DFT results

Cu substituting for Co at the coincidence interface of Si-terminated CoSi2(111) with Ru(0001), one solute atom per 0.86 nm², matched at 7:13 surface cells, rotated by 5.2°, Ru strained by 2% and 2%
functional: GGA-PBEsol
remark: not checked against measurements; an idealized interface, with no sites tried inside the Ru
segregation energy from a substitutional site in bulk CoSi2 (negative if bound) (most stable site): -0.27 eV

rutile SnO2 [P42/mnm], Os on Sn's site, charge +3, spin 1/2, about D2h symmetry, nucleus: Sn with 6 O at 2.03 to 2.18 Å, 3.24 Å from the atom with the most spin, mean of 2 alike
functional: HSE06 hybrid DFT
remark: the isotropic part lacks core polarization
principal ¹¹⁹Sn hyperfine value (smallest in size): -451 MHz
principal ¹¹⁹Sn hyperfine value (middle in size): -454 MHz
principal ¹¹⁹Sn hyperfine value (largest in size): -531 MHz

amorphous InZnO_x (In/Zn = 1/2), O atom (neighbours In at 2.06 Å (which has 5 O), In at 2.08 Å (4 O), In at 2.09 Å (5 O)), non-defective cell, melt-quench realization 2, spectrum broadened by 1 eV, photon energies calibrated using the experimental ZnO peak
functional: r2SCAN with half a core hole
remark: not checked against measurements; a learned potential made the glass
peak cross-section of the O K-edge absorption (1st of 2 peaks): 1.05 Mb
peak cross-section of the O K-edge absorption (2nd of 2 peaks): 1.03 Mb

wurtzite GaN alloyed with Sr and Ge at 12.5% and 12.5% of the cation sites, respectively, no applied stress, one quasirandom Ga₃₆Sr₆Ge₆N₄₈ supercell, single-domain homogeneous reversal by way of the h-BN-type structure
functional: r2SCAN meta-GGA
remark: not checked against measurements
switching barrier: 433.5 meV per formula unit
energy of the reversed state relative to the start, with the dopants left in place: -6.0 meV per formula unit
spontaneous polarization (half the charge switched along c): 125.5 μC/cm²

amorphous InGaO_x (In/Ga = 1/2), H atom (of a hydroxyl; nearest O at 1.002 and 1.64 Å; its O has Ga at 1.90 Å (which has 4 O), Ga at 1.95 Å (5 O)) at interstitial H (charge +1; as a hydroxyl; nearest metals Ga at 2.2 Å, Ga at 2.4 Å, Ga at 2.5 Å, In at 2.9 Å and Ga at 3.3 Å)
functional: r2SCAN meta-GGA
remark: such values missed their lab check, which had only other elements; a learned potential made the glass
quadrupole coupling C_Q of ²H: 0.185 MHz
field-gradient asymmetry η: 0.01

AlH(CH₃) on NiAl(110) (Al/Ni termination) precovered by 1-dimethylamino-2-propoxide at 2.4 per nm², 1.64 nm² cell, dmap: 1-dimethylamino-2-propoxide
functional: optB88-vdW//rev-vdW-DF2
remark: the same calculation in rev-vdW-DF2 missed its lab check on clean surfaces; the layer has a lower arrangement that the search missed; the clean surface's cell may differ in width
change in adsorption energy from the clean surface (positive if weaker): -0.69 eV

cubic Y2O3 [Ia-3], Si on Y's site, charge 0, spin 1/2, on the Y site with 6 O at a mean 2.28 Å, about C1 symmetry, nucleus: O with 4 Y at 2.23 to 2.30 Å, 4.26 Å from the atom with the most spin, mean of 2 alike
functional: r2SCAN on HSE06 geometries
remark: this charge is never the stable one
quadrupole coupling eQVzz/h of ¹⁷O: -1.07 MHz
net spin on the atom (in its Voronoi cell): 0.063 electrons

zero-bias MIM junction of FE Hf₀.₅Zr₀.₅O₂(001) (Pca2_1) with W(110) on both sides, 8 cation planes, ordered alloy, bcc W in-plane strained to the film, abrupt interfaces and one domain, polarization from a cubic fluorite reference pointing toward the top interface, single O atom inserted between cation planes 3 and 4 from the bottom, one per 79 Å², neutral
functional: PBEsol with a finer k-mesh on r2SCAN+rVV10 geometries
remark: not checked against measurements
formation energy of the added O (relative to O2 at 0 K, uncorrected): 1.31 eV

N₂H₄(a) → NH₂NH(a) + H(a) on the Ru(0001) surface with a preadsorbed chlorine density of 5.9 atoms/nm², slab cell with a surface area of 1.02 nm²
functional: harmonic transition-state theory on r2SCAN+rVV10//rev-vdW-DF2
remark: the same calculation in rev-vdW-DF2 missed its lab check on clean surfaces' barriers; any barrier to entering the layer is left out
log10 of the reaction probability per collision from the gas (300 °C, if the layer doesn't block it): 0.0

O_i in the interfacial region of SiO₂ on Si(111), 0.5 Å deep in the Si from interface 2, bonds to 2 Si at charge 0 vs. 2 Si at charge -2
functional: r2SCAN meta-GGA
remark: one site in one model; one charge is only metastable; its depth differs with its charge; the same calculation in HSE06 missed its lab check
transition level above valence band of Si (0/-2): 2.29 eV

InF₃(011̄2) slab, reaction In* + 3 F* + en(g) → In vacancy + InF3(en)(g) (en = ethylenediamine) at a top In atom (originally bonded to 6 F), 1.17 nm² slab cell
functional: rev-vdW-DF2//r2SCAN+rVV10
remark: not checked against measurements
overall reaction energy per atom removed: 2.27 eV

gas-phase ion-pair formation e⁻ + Co(NH2)(iPr-amd) → Co(iPr-amd)⁺ + NH2⁻ + e⁻, iPr-amd: N,N'-diisopropylacetamidinato
functional: B2GP-PLYP-D3(BJ)//ωB97X-D3(BJ)
remark: not checked against measurements
thermochemical threshold energy at 0 K: 8.82 eV

zincblende ZnS, point defect Nᵢ
functional: DD-RSH-CAM
remark: a lower state may be missing; this method missed its lab check
transition level above valence band (+1/0): 1.58 eV
transition level below conduction band (+1/0): 2.52 eV
transition level above valence band (0/-1): 2.96 eV
transition level below conduction band (0/-1): 1.13 eV

diffusion of the pair of substitutional Cl and a vacancy on Sc sites in bulk L12 Al3Sc
functional: GGA-PBEsol
remark: not checked against measurements; a path might leave an antisite behind
migration barrier: 2.56 eV

H-terminated Ge(111) (one H per surface Ge atom), etch step (*Ge)SiI3 + H2O(g) → *GeH + SiI3(OH)(g) (H2O breaking the last Si-Ge back bond), A_cell = 1.25 nm²
functional: r2SCAN+rVV10
zero-point correction to the activation barrier (from the adsorbed state): -0.02 eV
zero-point correction to the transition-state energy (relative to the separated reactants): 0.01 eV
zero-point correction to the adsorption energy before reaction: 0.03 eV
zero-point correction to the reaction energy (from the separated reactants to the separated products): -0.02 eV

Mg_1 on monolayer MoTe₂
functional: transition-state theory on rev-vdW-DF2 with r2SCAN+rVV10's prefactor
remark: the same calculation in r2SCAN+rVV10 missed its lab check on barriers; only a scale, as the barrier is under 3 kT
rate per path of hopping in the easiest direction (25 °C): 5.8e+11 s⁻¹
rate per path of hopping in the easiest direction (100 °C): 8.3e+11 s⁻¹
rate per path of hopping in the easiest direction (250 °C): 1.3e+12 s⁻¹
rate per path of hopping in the easiest direction (400 °C): 1.6e+12 s⁻¹

HfZrO4 [P-1], interstitial Ta, an ordered alloy
functional: DD-RSH-CAM
distance from the Ta atom to its nearest neighbour, O (charge 0): 2.06 Å

amorphous InZnO_x (In/Zn = 2/1), O atom (neighbours In at 2.13 Å (which has 6 O), In at 2.13 Å (4 O), In at 2.17 Å (5 O), In at 2.39 Å (6 O); 2.36 Å from the defect) at an O vacancy (charge 0; the missing O was bonded to 3 In; nearest metals In at 1.6 Å, In at 2.0 Å, In at 2.1 Å, Zn at 3.6 Å and Zn at 3.6 Å), spectrum broadened by 1 eV, photon energies calibrated using the experimental ZnO peak
functional: r2SCAN with half a core hole
remark: not checked against measurements; a learned potential made the glass
peak cross-section of the O K-edge absorption (1st of 2 peaks): 0.99 Mb
peak cross-section of the O K-edge absorption (2nd of 2 peaks): 0.96 Mb

α-cristobalite SiO2(101) with 2.4 OSiMe3 and 2.4 OH per nm², surface Si atom (bonded to O and 2 C; 1.4 Å below the adsorbate-free surface's top heavy atom) beside reacted atomic H (turned into CH4 (with CH3 from the slab, with no bond to the surface)), coverage 0.61 per nm²
functional: r2SCAN ΔSCF on r2SCAN+rVV10 geometries
remark: its lab check passed, but had no case like this; one of several forms of this termination; other products may be lower
core-level Si 2p3/2 binding energy (from the vacuum level of the adsorbate-free surface, calibrated to one measured line): 106.10 eV
core-level Si 2p3/2 binding-energy shift (relative to the substrate's own line): -1.74 eV
initial-state part of the Si 2p3/2 shift (relative to the substrate's own line): -1.39 eV
final-state (screening) part of the Si 2p3/2 shift (relative to the substrate's own line): -0.35 eV

a bilayer of boron phosphide on WSSe (Se-W-S from the bottom) with its upper layer shifted 7/12 of the cell's long diagonal from AbA Ab stacking, sites lettered from the bottom, anions in capitals, strained to a common lattice, AbA Bc is at 1/3
functional: r2SCAN+rVV10
remark: not checked against measurements
energy relative to AbA Bc stacking: 33.20 meV per unit cell
interlayer spacing between the facing atomic planes: 3.606 Å
electrostatic potential step (vacuum above minus below): -596.5 mV

amorphous 1:3:6 indium-gallium-zinc oxide, O atom (bonded to 4 Zn; 3.98 Å from the defect) at interstitial H (charge -1; as a hydroxyl; nearest metals Ga at 2.3 Å, Zn at 2.3 Å, Zn at 2.6 Å, Zn at 2.7 Å and Zn at 2.8 Å)
functional: HSE06 on r2SCAN geometries
remark: such values missed their lab check; a learned potential made the glass; metals trap two of the electrons, and in HSE06 such forms are almost never as stable as charge +1
quadrupole coupling C_Q of ¹⁷O: 1.53 MHz

TaAl₃ [I4/mmm], D0_22, uniaxial-strain loading perpendicular to (001), no lateral relaxation
functional: RPBE
remark: past the first instability in r2SCAN
true tensile stress (at 18% tensile strain): 26.5 GPa
true tensile stress (at 21% tensile strain): 27.4 GPa
true tensile stress (at 24% tensile strain): 27.7 GPa
true tensile stress (at 27% tensile strain): 27.4 GPa
true tensile stress (at 30% tensile strain): 26.7 GPa

short-circuited TiN(111)/Pca2_1-Hf₀.₅Zr₀.₅O₂(001)/TiN(111) heterostructure with each electrode terminated by its N plane, cation-ordered alloy, 8 cation planes thick, rocksalt TiN coherently strained to the film, sharp interfaces, no domain walls, P with respect to cubic fluorite, oxygen excess of 1/2 per outermost cation at the upper interface, P away from that interface
functional: LDA on r2SCAN+rVV10 geometries
remark: not checked against measurements; an electrode reconstructed; an electrode reconstructed in the reference capacitor; includes any change in the interface's reconstruction
energy change from the stoichiometric interface (relative to O2 at 0 K, uncorrected): -3.47 eV per O added

SiH₂CH₃/NiSi(010) (Ni/Si-terminated, axis convention b < a < c)
functional: r2SCAN+rVV10//rev-vdW-DF2
remark: the same calculation in rev-vdW-DF2 missed its lab check; a bond is so stretched that an adsorbate may be little more than its pieces; some starts fell apart, so it may be short-lived
formation energy (against CH4(g), SiH4(g) and H2(g)): -1.17 eV

O diffusion along the Σ13 (320)[001] symmetric tilt grain boundary in fcc Cu
functional: RPBE
remark: the same calculation in r2SCAN missed its lab check
energy of the substitutional O above the most stable state of O there: 0.03 eV
energy of the interstitial O above the most stable state of O there: 0.00 eV

amorphous In-Ga-Zn oxide (In:Ga:Zn = 10:1:1), In atom (bonded to 5 O; 3.97 Å from the defect) at interstitial H (charge -1; as H on metal; nearest metals In at 1.9 Å, In at 2.2 Å, Ga at 2.9 Å, Zn at 2.9 Å and In at 3.1 Å)
functional: LAK on r2SCAN geometries
remark: such values missed their lab check, which had only other elements; a learned potential made the glass; usually not the lowest form at this charge
quadrupole coupling C_Q of ¹¹⁵In: -200 MHz

Ta₂N [P3̄m1], substrate-free layer, 0.71 nm thick, parallel to the (101̄0) plane, 8 atomic layers, symmetric Ta termination, as-cut d_12 = 0.89 Å to the subsurface Ta layer
functional: r2SCAN meta-GGA
remark: magnetic here, unlike the bulk, perhaps spuriously; functionals differ widely on its moments
largest atomic magnetic moment: 0.18 μB
lowest atomic magnetic moment (negative if opposed to the largest): 0.00 μB
net sum of the atomic magnetic moments (per 8-atom cell): 0.38 μB

OH* → H* + O* step on Si-terminated Mo₃Si(110) carrying a preadsorbed silicon density of 17.7 per nm², slab cell with a surface area of 1.35 nm²
functional: harmonic transition-state theory on RPBE//rev-vdW-DF2
remark: the search may have missed a lower arrangement of the layer; the barrier may be too low, as DFT didn't follow the whole path
log10 of the forward rate constant in s⁻¹ (200 °C): 4.4
log10 of the forward rate constant in s⁻¹ (300 °C): 5.8
log10 of the forward rate constant in s⁻¹ (400 °C): 6.9

CH₂CNH(ads) → CH₂CN(ads) + H(ads) on CoSi₂(110) with mixed Co/Si termination
functional: rev-vdW-DF2
remark: not checked against measurements
reaction energy (each species adsorbed separately): 0.51 eV

an O vacancy near the interface of amorphous SiO2 on β-Ga2O3(-201), 3.7 Å into the β-Ga2O3 from interface 1, at a site bonded to 3 Ga
functional: r2SCAN meta-GGA
remark: one site in one model; a nearby site is lower; a lower state of another sort isn't counted; not converged with the cell's size; the same calculation in HSE06 missed its lab check
effective correlation energy U (charge +1): -0.58 eV

hydroxylated monoclinic HfO2(-111), with 2.3 terminal OH and 2.3 bridging OH per nm², Cl atom (bonded to Si, and to Hf of the surface; Cl-Si 2.30 Å, Cl-surface Hf 2.69 Å) of intact adsorbed SiMeCl3, coverage 0.76 per nm²
functional: PBEsol ΔSCF on r2SCAN+rVV10 geometries
remark: its lab check passed, but had no case like this; at best metastable, as a reacted form is lower
core-level Cl 2p3/2 binding energy (from the vacuum level of the adsorbate-free surface, calibrated to one measured line): 204.03 eV

gas-phase proton-transfer reaction Ta(CH₃)₃Cl₂ + HCl → Ta(CH₃)₂Cl₃ + CH₄
functional: PBE0-D3(BJ)//ωB97X-D3(BJ)
remark: the same calculation in ωB97M-V missed its lab check on transition metals' reaction enthalpies
reaction enthalpy at 298 K: -155.4 kJ/mol